According to r2SCAN, a neutral Sn-on-Si antisite (site 7 of 7) in Sn8Si7C (P1) (32-atom cell) has an average outward relaxation of the first-neighbor shell around the defect of 0.166 Å and a greatest distance moved by any host atom of 0.198 Å. At the r2SCAN level, a neutral Mo-on-vanadium antisite (Mo_V) in V3Mo4 (R-3, rhombohedral) (supercell of 28 atoms) shows an average outward relaxation of the first-neighbor shell around the defect of 0.015 Å and a greatest distance moved by any host atom of 0.017 Å. According to r2SCAN, a neutral Sc vacancy defect (v_Sc) in ScGe3 (Cmcm, orthorhombic) (supercell of 32 atoms) has an average outward relaxation of the first-neighbor shell around the defect of -0.071 Å and a greatest distance moved by any host atom of 0.100 Å. According to r2SCAN, a neutral Sr vacancy (site 3 of 3) in Sr5Ca2 (C2/m) (28-atom cell) has an average outward relaxation of the first-neighbor shell around the defect of -0.028 Å and a greatest distance moved by any host atom of 0.177 Å. At the r2SCAN level, a neutral Fe vacancy (site 4 of 4) in Fe15Si (Pm-3m) (32-atom cell) shows an average outward relaxation of the first-neighbor shell around the defect of -0.106 Å and a greatest distance moved by any host atom of 0.141 Å. According to r2SCAN, a neutral Tl vacancy (site 1 of 2) in Tl2ZnI4 (P21) (28-atom cell) has an average outward relaxation of the first-neighbor shell around the defect of 0.059 Å and a greatest distance moved by any host atom of 0.316 Å. According to r2SCAN, a neutral Au vacancy defect (v_Au) in LaHfAu2Ga2 (Amm2, orthorhombic) (supercell of 24 atoms) has an average outward relaxation of the first-neighbor shell around the defect of -0.137 Å and a greatest distance moved by any host atom of 0.141 Å. At the r2SCAN level, a neutral As vacancy defect (v_As) in Ca2Rh3As (R-3m, rhombohedral) (supercell of 24 atoms) shows an average outward relaxation of the first-neighbor shell around the defect of 0.052 Å and a greatest distance moved by any host atom of 0.131 Å. According to r2SCAN, a neutral Co vacancy defect (v_Co) in NbIrCo4 (F-43m, cubic) (supercell of 24 atoms) has an average outward relaxation of the first-neighbor shell around the defect of -0.094 Å and a greatest distance moved by any host atom of 0.103 Å. According to r2SCAN, a neutral S vacancy defect (v_S) (site 3 of 4) in ordered PbS0.625Se0.375 (P2/m, monoclinic) (supercell of 32 atoms) has an average outward relaxation of the first-neighbor shell around the defect of -0.049 Å and a greatest distance moved by any host atom of 0.073 Å. According to r2SCAN, a neutral Al-on-Fe antisite in FeAl5 (I4/mcm) (24-atom cell) has an average outward relaxation of the first-neighbor shell around the defect of 0.141 Å and a greatest distance moved by any host atom of 0.151 Å. At the r2SCAN level, a neutral Se vacancy defect (v_Se) (next to 2 Hg and 2 Zn) in HgZn5Se3Te3 (Cm, monoclinic) (supercell of 36 atoms) shows an average outward relaxation of the first-neighbor shell around the defect of -0.150 Å and a greatest distance moved by any host atom of 0.855 Å. At the r2SCAN level, a neutral Ce vacancy defect (v_Ce) in rock-salt CeO (supercell of 32 atoms) shows an average outward relaxation of the first-neighbor shell around the defect of 0.051 Å and a greatest distance moved by any host atom of 0.051 Å. According to PBEsol, a neutral Co vacancy defect (v_Co) (site 1 of 2) in Ti5Co4Pd (P4/mmm, tetragonal) (supercell of 40 atoms) has an average outward relaxation of the first-neighbor shell around the defect of -0.067 Å and a greatest distance moved by any host atom of 0.193 Å. According to r2SCAN, a neutral B-on-P antisite (B_P) (next to 2 B) in Ga3BNP3 (Amm2, orthorhombic) (supercell of 32 atoms) (remark: doubtful: the result may have an error that comes from the set-up or the analysis) has an average outward relaxation of the first-neighbor shell around the defect of -0.119 Å. According to r²SCAN+rVV10, a neutral W vacancy defect (v_W) in TaW2MoSe8 (P-6m2, hexagonal) (supercell of 36 atoms) has an average outward relaxation of the first-neighbor shell around the defect of 0.032 Å and a greatest distance moved by any host atom of 0.066 Å. According to HSE06, a neutral O vacancy (site 2 of 3) in KTaO3 (C2/m) (30-atom cell) has an average outward relaxation of the first-neighbor shell around the defect of 0.122 Å and a greatest distance moved by any host atom of 0.123 Å. According to r²SCAN+rVV10, a neutral Te vacancy defect (v_Te) (site 2 of 2) in Bi3Te2Se (P-3m1, trigonal) (supercell of 36 atoms) has an average outward relaxation of the first-neighbor shell around the defect of -0.166 Å and a greatest distance moved by any host atom of 0.171 Å. At the r2SCAN level, a neutral In vacancy defect (v_In) in In2Ga2PAs3 (P-4m2, tetragonal) (supercell of 32 atoms) shows an average outward relaxation of the first-neighbor shell around the defect of -0.246 Å and a greatest distance moved by any host atom of 0.288 Å. At the r2SCAN level, a neutral In vacancy defect (v_In) in Ca3InNSb2 (Immm, orthorhombic) (supercell of 35 atoms) shows an average outward relaxation of the first-neighbor shell around the defect of 0.274 Å and a greatest distance moved by any host atom of 0.274 Å. At the r2SCAN level, a neutral Sn vacancy defect (v_Sn) in AgAlSnSe4 (Imma, orthorhombic) (supercell of 28 atoms) shows an average outward relaxation of the first-neighbor shell around the defect of -0.039 Å and a greatest distance moved by any host atom of 0.234 Å. At the r2SCAN level, a neutral In vacancy (site 1 of 4) in IrIn5 (Pmma) (24-atom cell) (remark: doubtful: the result may have an error that comes from the set-up or the analysis) shows an average outward relaxation of the first-neighbor shell around the defect of 0.134 Å. At the r2SCAN level, a neutral O vacancy defect (v_O) in FeCuO3 (R-3, rhombohedral) (supercell of 40 atoms) (remark: not the ground state) shows an average outward relaxation of the first-neighbor shell around the defect of 0.036 Å and a greatest distance moved by any host atom of 0.171 Å. According to r2SCAN, a neutral Mo vacancy in MgSc2MoO6 (R3) (40-atom cell) has an average outward relaxation of the first-neighbor shell around the defect of 0.232 Å and a greatest distance moved by any host atom of 0.428 Å. At the r2SCAN level, a neutral Ag-on-Sr antisite in SrAg2Te2 (I4/mmm) (25-atom cell) shows an average outward relaxation of the first-neighbor shell around the defect of -0.026 Å and a greatest distance moved by any host atom of 0.137 Å. At the r2SCAN level, a neutral Nb-on-Ta antisite (Nb_Ta) in TaNbRu5Co (P4/mmm, tetragonal) (supercell of 32 atoms) shows an average outward relaxation of the first-neighbor shell around the defect of 0.002 Å and a greatest distance moved by any host atom of 0.005 Å. At the r2SCAN level, a neutral Ti-on-Sn antisite (Ti_Sn) in MgTi2Sn (P4/mmm, tetragonal) (supercell of 32 atoms) shows an average outward relaxation of the first-neighbor shell around the defect of -0.067 Å and a greatest distance moved by any host atom of 0.095 Å. At the r2SCAN level, a neutral Sn-on-Ir antisite in Sc3Ir2CoSn3 (P-62m) (27-atom cell) shows an average outward relaxation of the first-neighbor shell around the defect of 0.160 Å and a greatest distance moved by any host atom of 0.203 Å. At the r2SCAN level, a neutral Cd-on-Yb antisite (Cd_Yb) (14-fold site) in Yb5Cu2Cd (I4/mcm, tetragonal) (supercell of 32 atoms) shows an average outward relaxation of the first-neighbor shell around the defect of -0.048 Å and a greatest distance moved by any host atom of 0.173 Å. According to r2SCAN, a neutral Al-on-As antisite (Al_As) (site 3 of 7) in InGa3Al3As7 (R3m, rhombohedral) (supercell of 42 atoms) has an average outward relaxation of the first-neighbor shell around the defect of 0.044 Å and a greatest distance moved by any host atom of 0.115 Å. At the r2SCAN level, a neutral Zr vacancy defect (v_Zr) (8-fold site) in Zr5Sn3C (P63/mcm, hexagonal) (supercell of 36 atoms) shows an average outward relaxation of the first-neighbor shell around the defect of -0.080 Å and a greatest distance moved by any host atom of 0.093 Å. At the r2SCAN level, a neutral Ge vacancy defect (v_Ge) (next to 8 Ni) in CoNi6Ge4 (P3m1, trigonal) (supercell of 33 atoms) shows an average outward relaxation of the first-neighbor shell around the defect of 0.117 Å and a greatest distance moved by any host atom of 0.180 Å.